Computed values

## bare Ru(0001) versus amorphous SiO2 with 4.1 OH per nm², initial uptake of tetrakis(dimethylamido)titanium after the inhibitor acetic acid (100 Pa; a full layer wherever it stays), precursor at 10 Pa
transition-state theory on optB88-vdW//r²SCAN+rVV10 (no better than guessing on published processes) results
remark: r2SCAN+rVV10 missed its lab check on sticking probabilities; first steps on ideal surfaces, not a film's selectivity; one patch of a glass that a learned potential made; the limits are for a further step that takes 1 s or no time; the slab has a lower form; this approach missed its lab check on selectivity; uptake on Ru(0001) is rough; uptake on SiO2 is rough
lower limit of log10 of the uptake-rate ratio Ru(0001)/SiO₂ at 150 °C: -43.7
upper limit of log10 of the uptake rate on Ru(0001) over that on SiO₂ at 150 °C: -42.7

## tungsten disilicide (WSi₂) (I4/mmm, no. 139)
PBEsol + non-self-consistent spin-orbit coupling on rescaled r²SCAN geometries results
remark: not checked against measurements
bulk ballistic G/A along [1-1-1] (T = 300 K): 0.164 ×10¹⁵ S/m²

## SiO2 on Si3N4, N atom (bonded to 1 H at 1.01 Å and 2 Si at 1.67 to 1.68 Å; 6.7 Å into the amorphous Si3N4 from the interface) in a stack
HSE results
remark: one small model of the interface
nitrogen partial atomic charge (IAO scheme, ground state): -1.05 e

## ligand-transfer intermediate in the gas-phase reaction TaF₅ + AlH₃ → TaHF₄ + AlH₂F, spin multiplicity 1, containing both the breaking and the forming bonds
ωB97X-D3(BJ) results
relative entropy at 298 K and 1 bar (vs. separated reactants): -143.1 J/(mol K)
Ta–Al distance for the extra bond between the two reactants: 2.96 Å
Mayer bond order (MBO) of the additional Ta–Al bond linking the reactants: 0.18
total Hirshfeld charge of the reactant 1 fragment: -0.03 e

## interstitial C at the Σ3 (111)[1-10] symmetric tilt grain boundary in CsCl-type NiAl, solute coverage of 7.04 nm⁻²
r²SCAN results
minimum C–Ni separation: 1.86 Å
minimum C–Al separation: 2.03 Å
QTAIM (Bader) atomic charge of the C solute: -2.29 e
GB expansion along the plane normal, referenced to the clean GB: 0.20 Å

## cyclo[CH₂CH₂CH₂CH₂CH₂CH₂CH₂CH]* → cyclo[CH₂CH₂CH₂CH₂CH₂CH₂CHCH]* + H* on Si-terminated IrSi(011) (b < a < c)
RPBE//rev-vdW-DF2 results
activation energy from the adsorbed reactant: 1.11 eV

## zinc-blende gallium arsenide, Si substitutional on As, q = -1
r²SCAN results
diagonal element of the isotropic on-site force-constant matrix of Si: 13.2 eV/Å²

## low-density amorphous InGaZnO₄ (4.75 g/cm³), H atom (neighbours Ga at 1.63 Å (which has 3 O), In at 1.89 Å (4 O); nearest O at 2.72 and 2.76 Å) at an O vacancy holding one H (charge 0; as H on metal; the missing O was bonded to 2 In and 1 Ga; nearest metals Ga at 1.7 Å, In at 1.9 Å, Ga at 3.3 Å, In at 3.4 Å and Zn at 3.7 Å)
r²SCAN results
remark: a learned potential made the glass; this form is never the stable one in HSE06
s-like net spin within the atom's PAW radius: 0.002 electrons

## In at the Σ13 (320) symmetric tilt grain boundary about [001] in fcc Cu, substituted for the most compressed Cu atom, one solute atom per 0.69 nm² of grain boundary
r²SCAN results
remark: this method missed its lab check
E_seg vs. substitutional solute in bulk Cu (E_seg < 0: segregation favored): 0.06 eV

## molecular O₂ interstitial defect in amorphous GaZnO (Ga/Zn = 2/1), site adjoining a void, optimized at q = 0 to O₂ of spin multiplicity 3, one O with a 2.34 Å bond to Zn, the other with no M–O bond, ε_F at the CBM, chemical potential from O₂ gas
HSE06 (relaxed in HSE06) results
remark: a learned potential made the glass; not checked against measurements, and a related check on crystals missed; without dispersion; one site in one model; includes a lasting rearrangement of the glass
defect formation energy E^f[X^q] for q = 0: 1.18 eV

## tantalum nitride (TaN) (P-6m2, no. 187), free-standing [0001] nanowire (d = 0.87 nm), Ta₈N₈ per period, 16 atoms in total
r²SCAN results
remark: not checked against measurements; magnetic here, unlike the bulk, perhaps spuriously
formation energy per atom relative to the parent bulk crystal at 0 K: 0.877 eV atom⁻¹
(E − E_bulk)/A at 0 K (A the nominal surface area): 2.84 J/m²

## oxygen incorporated at one Si lattice site 1.9 Å beneath the TaSi₂(10-12) surface (Si-terminated), O shifts off the site during geometry optimization
RPBE on rescaled rev-vdW-DF2 geometries results
remark: the same calculation in rev-vdW-DF2 missed its lab check on pure metals
ΔE for host + H₂O(g) → host with O replacing one Si + H₂(g) + Si(s): 1.76 eV
energy of segregation from the corresponding site 4.2 Å deep to this site (negative if favorable): -1.28 eV